First-principles data

Within r2SCAN+rVV10, Cl5 Hg2 Pa1 in I4/mmm is found to have an intraband plasma frequency of 2.47 eV, a root mean square (RMS) electron velocity on the Fermi surface of 2.50 ×10⁵ m/s, a figure of merit ρ0λ of 79.3 ×10⁻¹⁶ Ω m², a smallest principal plasma frequency of 0.14 eV, a largest intraband plasma frequency of 4.28 eV and a ρλ product along the best axis of 27.8 ×10⁻¹⁶ Ω m².

Within r2SCAN, Co1 Ga3 La1 in I4mm is found to have an intraband plasma frequency of 2.92 eV, a root mean square (RMS) electron velocity on the Fermi surface of 4.46 ×10⁵ m/s, a figure of merit ρ0λ of 27.5 ×10⁻¹⁶ Ω m², a smallest principal plasma frequency of 2.55 eV, a largest intraband plasma frequency of 3.08 eV and a ρλ product along the best axis of 25.1 ×10⁻¹⁶ Ω m².

Ag1 N1 Sr4 in P2_1/c was studied in r2SCAN, where its intraband plasma frequency equals 1.94 eV, its root mean square (RMS) electron velocity on the Fermi surface equals 3.19 ×10⁵ m/s, its figure of merit ρ0λ equals 45.1 ×10⁻¹⁶ Ω m², its smallest principal plasma frequency equals 1.84 eV, its largest intraband plasma frequency equals 1.99 eV and its ρλ product along the best axis equals 43.2 ×10⁻¹⁶ Ω m².

In3 Pu1 in Pm-3m was studied in r2SCAN, where its intraband plasma frequency equals 2.87 eV, its root mean square (RMS) electron velocity on the Fermi surface equals 3.59 ×10⁵ m/s and its figure of merit ρ0λ equals 23.7 ×10⁻¹⁶ Ω m².

Within r2SCAN+rVV10, Au2 Ba2 Sb1 in C2/m is found to have an intraband plasma frequency of 1.82 eV, a root mean square (RMS) electron velocity on the Fermi surface of 3.24 ×10⁵ m/s, a figure of merit ρ0λ of 52.8 ×10⁻¹⁶ Ω m², a smallest principal plasma frequency of 1.15 eV, a largest intraband plasma frequency of 2.14 eV and a ρλ product along the best axis of 38.0 ×10⁻¹⁶ Ω m².

Within r2SCAN, Mg2Ni2Ga in C2/c is found to have an intraband plasma frequency of 3.92 eV, a root mean square (RMS) electron velocity on the Fermi surface of 5.31 ×10⁵ m/s, a figure of merit ρ0λ of 18.8 ×10⁻¹⁶ Ω m², a smallest principal plasma frequency of 3.02 eV, a largest intraband plasma frequency of 5.23 eV and a ρλ product along the best axis of 11.6 ×10⁻¹⁶ Ω m².

Co1 Fe1 La1 P2 in I-4m2 was studied in r2SCAN, where its intraband plasma frequency equals 3.79 eV, its root mean square (RMS) electron velocity on the Fermi surface equals 4.51 ×10⁵ m/s, its figure of merit ρ0λ equals 16.3 ×10⁻¹⁶ Ω m², its smallest principal plasma frequency equals 3.69 eV, its largest intraband plasma frequency equals 4.00 eV and its ρλ product along the best axis equals 13.2 ×10⁻¹⁶ Ω m².

Cu1 Ti1 Zr1 in P4/mmm was studied in r2SCAN, where its intraband plasma frequency equals 2.98 eV, its root mean square (RMS) electron velocity on the Fermi surface equals 3.38 ×10⁵ m/s, its figure of merit ρ0λ equals 19.6 ×10⁻¹⁶ Ω m², its smallest principal plasma frequency equals 2.16 eV, its largest intraband plasma frequency equals 3.31 eV and its ρλ product along the best axis equals 15.7 ×10⁻¹⁶ Ω m².

Within r2SCAN, Ge1 La1 Nb1 in I4/mmm is found to have an intraband plasma frequency of 2.87 eV, a root mean square (RMS) electron velocity on the Fermi surface of 3.50 ×10⁵ m/s, a figure of merit ρ0λ of 23.2 ×10⁻¹⁶ Ω m², a smallest principal plasma frequency of 1.44 eV, a largest intraband plasma frequency of 3.37 eV and a ρλ product along the best axis of 17.6 ×10⁻¹⁶ Ω m².

Cu1 In3 Mg2 in Cmcm was studied in r2SCAN, where its intraband plasma frequency equals 6.57 eV, its root mean square (RMS) electron velocity on the Fermi surface equals 10.0 ×10⁵ m/s, its figure of merit ρ0λ equals 12.6 ×10⁻¹⁶ Ω m², its smallest principal plasma frequency equals 5.54 eV, its largest intraband plasma frequency equals 7.50 eV and its ρλ product along the best axis equals 10.4 ×10⁻¹⁶ Ω m².

Within r2SCAN, Ga1 Ni5 Y12 in Immm is found to have an intraband plasma frequency of 1.73 eV, a root mean square (RMS) electron velocity on the Fermi surface of 1.75 ×10⁵ m/s, a figure of merit ρ0λ of 31.3 ×10⁻¹⁶ Ω m², a smallest principal plasma frequency of 1.67 eV, a largest intraband plasma frequency of 1.81 eV and a ρλ product along the best axis of 28.7 ×10⁻¹⁶ Ω m².

Within r2SCAN+rVV10, Td-niobium iridium tetratelluride is found to have an intraband plasma frequency of 1.07 eV, a root mean square (RMS) electron velocity on the Fermi surface of 2.74 ×10⁵ m/s, a figure of merit ρ0λ of 129 ×10⁻¹⁶ Ω m², a smallest principal plasma frequency of 0.60 eV, a largest intraband plasma frequency of 1.54 eV and a ρλ product along the best axis of 63.9 ×10⁻¹⁶ Ω m².

Mn9 Sc1 W2 in C2 was studied in r2SCAN, where its intraband plasma frequency equals 1.47 eV, its root mean square (RMS) electron velocity on the Fermi surface equals 1.26 ×10⁵ m/s, its figure of merit ρ0λ equals 31.6 ×10⁻¹⁶ Ω m², its smallest principal plasma frequency equals 0.87 eV, its largest intraband plasma frequency equals 2.03 eV and its ρλ product along the best axis equals 17.3 ×10⁻¹⁶ Ω m².

P1 Pa1 Ru1 in P-6m2 was studied in r2SCAN, where its intraband plasma frequency equals 3.05 eV, its root mean square (RMS) electron velocity on the Fermi surface equals 3.70 ×10⁵ m/s, its figure of merit ρ0λ equals 20.6 ×10⁻¹⁶ Ω m², its smallest principal plasma frequency equals 2.34 eV, its largest intraband plasma frequency equals 4.11 eV and its ρλ product along the best axis equals 12.1 ×10⁻¹⁶ Ω m².

Hg2 Sb4 Sr3 in C2/m was studied in r2SCAN+rVV10, where its intraband plasma frequency equals 1.23 eV, its root mean square (RMS) electron velocity on the Fermi surface equals 3.72 ×10⁵ m/s, its figure of merit ρ0λ equals 131 ×10⁻¹⁶ Ω m², its smallest principal plasma frequency equals 0.66 eV, its largest intraband plasma frequency equals 1.54 eV and its ρλ product along the best axis equals 89.5 ×10⁻¹⁶ Ω m².

Bi3 C1 Zr5 in P6_3/mcm was studied in r2SCAN, where its intraband plasma frequency equals 2.32 eV, its root mean square (RMS) electron velocity on the Fermi surface equals 2.57 ×10⁵ m/s, its figure of merit ρ0λ equals 26.2 ×10⁻¹⁶ Ω m², its smallest principal plasma frequency equals 1.69 eV, its largest intraband plasma frequency equals 3.23 eV and its ρλ product along the best axis equals 15.2 ×10⁻¹⁶ Ω m².

Within r2SCAN, C3 Mo1 Ti3 in Cmcm is found to have an intraband plasma frequency of 2.94 eV, a root mean square (RMS) electron velocity on the Fermi surface of 3.64 ×10⁵ m/s, a figure of merit ρ0λ of 21.9 ×10⁻¹⁶ Ω m², a smallest principal plasma frequency of 2.64 eV, a largest intraband plasma frequency of 3.32 eV and a ρλ product along the best axis of 17.9 ×10⁻¹⁶ Ω m².

Within r2SCAN, CuTiS2 in R3m is found to have an intraband plasma frequency of 1.60 eV, a root mean square (RMS) electron velocity on the Fermi surface of 2.38 ×10⁵ m/s, a figure of merit ρ0λ of 51.4 ×10⁻¹⁶ Ω m², a smallest principal plasma frequency of 1.34 eV, a largest intraband plasma frequency of 1.72 eV and a ρλ product along the best axis of 40.7 ×10⁻¹⁶ Ω m².

Ga1 Ge1 Rh4 Sc2 in P4/mmm was studied in r2SCAN, where its intraband plasma frequency equals 3.62 eV, its root mean square (RMS) electron velocity on the Fermi surface equals 3.73 ×10⁵ m/s, its figure of merit ρ0λ equals 15.7 ×10⁻¹⁶ Ω m², its smallest principal plasma frequency equals 2.80 eV, its largest intraband plasma frequency equals 3.97 eV and its ρλ product along the best axis equals 12.9 ×10⁻¹⁶ Ω m².

Within r2SCAN, Ca1 Cu1 Ga1 La1 in F-43m is found to have an intraband plasma frequency of 4.38 eV, a root mean square (RMS) electron velocity on the Fermi surface of 4.93 ×10⁵ m/s and a figure of merit ρ0λ of 13.9 ×10⁻¹⁶ Ω m².

Within r2SCAN, Zr3Pd3In2Al in Amm2 is found to have an intraband plasma frequency of 2.58 eV, a root mean square (RMS) electron velocity on the Fermi surface of 3.85 ×10⁵ m/s, a figure of merit ρ0λ of 29.0 ×10⁻¹⁶ Ω m², a smallest principal plasma frequency of 0.92 eV, a largest intraband plasma frequency of 4.26 eV and a ρλ product along the best axis of 10.6 ×10⁻¹⁶ Ω m².

Cu1 Pt5 Ti6 in C2/m was studied in r2SCAN, where its intraband plasma frequency equals 3.74 eV, its root mean square (RMS) electron velocity on the Fermi surface equals 3.57 ×10⁵ m/s, its figure of merit ρ0λ equals 13.5 ×10⁻¹⁶ Ω m², its smallest principal plasma frequency equals 3.23 eV, its largest intraband plasma frequency equals 4.25 eV and its ρλ product along the best axis equals 11.3 ×10⁻¹⁶ Ω m².

Bi2 C1 La6 in Fm-3m was studied in r2SCAN+rVV10, where its intraband plasma frequency equals 3.34 eV, its root mean square (RMS) electron velocity on the Fermi surface equals 3.72 ×10⁵ m/s and its figure of merit ρ0λ equals 18.5 ×10⁻¹⁶ Ω m².

BaAg2In10 in Fmmm was studied in r2SCAN, where its intraband plasma frequency equals 4.87 eV, its root mean square (RMS) electron velocity on the Fermi surface equals 8.13 ×10⁵ m/s, its figure of merit ρ0λ equals 18.0 ×10⁻¹⁶ Ω m², its smallest principal plasma frequency equals 4.39 eV, its largest intraband plasma frequency equals 5.49 eV and its ρλ product along the best axis equals 14.8 ×10⁻¹⁶ Ω m².